When a (1 1 1)-oriented Ir1 Nb1 O6 Rb1 surface (space group P2) is calculated with DFT (r2SCAN) (remark: perhaps lowered by a distortion), the surface energy per unit area is 0.7 J/m^2.
We ran r2SCAN+U on a (0 1 1)-oriented In1 Ni2 O7 Y1 surface (space group Imma) (NSP calculation) (remark: may be polar) and found that its surface energy per unit area is 1.4 J/m^2.
When the (011) surface of Na2ZnF4 (space group Pbam) is calculated with DFT (r2SCAN), the surface energy per unit area is 0.6 J/m^2.
We ran DFT (r2SCAN) on a (0 1 1)-oriented Al1 Hf2 Si2 surface (space group Immm) and found that its surface energy per unit area is 1.5 J/m^2.
When a (0001)-oriented ilmenite-type MgMnO3 surface is calculated with r2SCAN+U, the surface energy per unit area is 1.1 J/m^2.
When a (0 7 1)-oriented Al1 As3 In4 Li2 Se4 surface (space group C2) is calculated with r2SCAN+rVV10, the surface energy per unit area is 0.6 J/m^2.
When a (0 1 0)-oriented Lu1 Te3 surface (space group Cmcm) is calculated with r2SCAN+rVV10, the surface energy per unit area is 0.2 J/m^2.
When a (1 0 0)-oriented Al1 Ca1 O6 Sb1 Zn1 surface (space group P4_2/n) is calculated with DFT (r2SCAN), the surface energy per unit area is 1.5 J/m^2.
We ran r2SCAN+rVV10 on a (1 0 0)-oriented ordered In0.5Ga0.5 surface (space group P4/mmm) and found that its surface energy per unit area is 0.6 J/m^2.
We ran DFT (r2SCAN) on a (3 1 1)-oriented Al3 Hf2 surface (space group Fdd2) and found that its surface energy per unit area is 2.1 J/m^2.
When the (101) surface of NaY2Mg2AsS4 (space group C2/m) is calculated with DFT (r2SCAN), the surface energy per unit area is 0.5 J/m^2.
When a (2 1 3)-oriented ordered ZnSn0.5Si0.5N2 surface (space group I-4) is calculated with DFT (r2SCAN) (remark: may be polar), the surface energy per unit area is 2.2 J/m^2.